First-principles data

compound; space group; case; functional; remark; result
ScAu2In; Fm-3m; r2SCAN structure; r2SCAN; -; average carrier speed at the Fermi level 8.56 ×10⁵ m/s
cleavage of the Si–N bond of the silicon nitride cluster model SiF3-NHSiH3 by H3PO4 in aqueous solution; -; 3 extra explicit H2O, [etchant] = 1 M, associative alternative to the lowest pathway found; r2SCAN-D4/SMD//B3LYP-D4; "this method missed its lab check; rough, as a constrained structure stands in for a saddle; ωB97M-V's Si-N barriers are far below those from measured etch rates"; free energy of activation ΔG_act (25 °C, max. rise from reactants or any prior minimum) 43.7 kJ mol⁻¹
acetic acid adsorbed on bare rutile TiO2(110); -; molecular adsorption, coverage 0.87 nm⁻²; r2SCAN+rVV10; at best metastable, as a reacted form is lower in r2SCAN+rVV10; "deformation energy of the substrate 0.50 eV; distortion energy of the adsorbate, E_dist,ads 0.33 eV; interaction energy between the deformed adsorbate and the deformed surface -2.39 eV; non-local van der Waals contribution to the adsorption energy -0.27 eV"
amorphous MoO3 with an OH density of 4.1 nm⁻², as a model of native Mo oxide; -; reaction O-H* + Ru(C6H6)(chd) → O-Ru(C6H6)(chd·H)* (Ru(C6H6)(chd) = (benzene)(1,3-cyclohexadiene)ruthenium), 1.46 nm² supercell, gas pressure 10 Pa; transition-state theory on HSE06-D3(BJ)//r2SCAN+rVV10; "r2SCAN+rVV10 missed its lab check on sticking probabilities; a lower path may exist; from a constrained structure, not a true saddle; its electronic state is in doubt; one patch of a glass that a learned potential made; with estimated vibrations"; "Arrhenius activation energy for reaction from the adsorbed state (250 °C) 1.43 eV; log10 k_fwd (k_fwd in s⁻¹, adsorbed reactant) at 250 °C -1.2; log10 of the reverse rate constant in s⁻¹ at 250 °C -1.6; log₁₀ of the forward reaction rate per surface site (s⁻¹) at 250 °C, back reaction ignored -1.5"
Al(CH3)3* → Al(CH3)2* + CH3* on Mo(111); -; -; optB88-vdW//rev-vdW-DF2; the same calculation in rev-vdW-DF2 missed its lab check; "activation barrier relative to the adsorbed reactant 0.47 eV; ETS relative to the gas-phase reactant -2.47 eV"
molecular O2 trapped interstitially in an amorphous In/Ga/Zn oxide, In:Ga:Zn = 2:1:2; -; void-adjacent sites (mean), Fermi energy at the CB minimum, w.r.t. O2 gas; r2SCAN; "a learned potential made the glass; not checked against measurements, and a related check on crystals missed; without dispersion"; "formation energy in charge state 0 0.70 eV; formation energy in charge state -1 0.31 eV; formation energy in charge state -2 0.27 eV"
SrF2(111) surface; -; reaction Sr* + F* + H(Me2amd)(g) → Sr(Me2amd)* + HF(g) (Me2amd = N,N'-dimethylacetamidinate) at a top Sr atom (originally bonded to 7 F), cell area 1.29 nm²; RPBE//r2SCAN+rVV10; not checked against measurements; reaction energy of the ligand's uptake 2.01 eV
gas-phase reaction MoCl2(OH)3 → MoCl2(OH)2 + OH; -; -; a collision-limit estimate on CCSD(T)//PBE0-D3(BJ); not checked against measurements; "common logarithm of an upper bound on the high-pressure-limit rate constant in s⁻¹ at 200 °C -13.9; common logarithm of an upper bound on the high-pressure-limit rate constant in s⁻¹ at 300 °C -8.3; common logarithm of an upper bound on the high-pressure-limit rate constant in s⁻¹ at 400 °C -4.3"
tetragonal lithium germanide (LiGe); I41/a; crystal structure from r2SCAN; r2SCAN + Boltzmann transport with a constant mean free path; "this method missed its lab check; its Fermi surface is small, so slight doping could change this greatly; the bands' parts of the mean Hall coefficient nearly cancel, so unequal scattering could change even its sign"; "Hall carrier concentration nH at 295 K (from the magnitude of the mean RH) 0.128 ×10²² cm⁻³; μ_Hall/ℓ (T = 295 K, MFP ℓ in nm) 3.03 cm²/(V s)"
dissociation of adsorbed CH3NCH2 into adsorbed CH3NCH and H on Mo/Si-terminated tetragonal MoSi2(110); -; -; rev-vdW-DF2; this method missed its lab check; "activation barrier relative to the adsorbed reactant 0.59 eV; ETS relative to the gas-phase reactant -1.56 eV"
magnesium aluminum oxide spinel; Fd-3m; point defect As_i; DD-RSH-CAM; -; "distance between As and its nearest neighbor O in the +5 charge state 1.80 Å; distance between As and its nearest neighbor O in the +3 charge state 1.77 Å; distance between As and its nearest neighbor O in the +1 charge state 1.79 Å; distance between As and its nearest neighbor O in the 0 charge state 1.74 Å; distance between As and its nearest neighbor O in the -1 charge state 1.82 Å"
the gas-phase dissociative ionization e⁻ + SiEt2 → SiEt⁺ + C2H5 + 2 e⁻; -; -; r2SCAN-D4//ωB97X-D3(BJ); not checked against measurements; thermochemical onset at 0 K 9.56 eV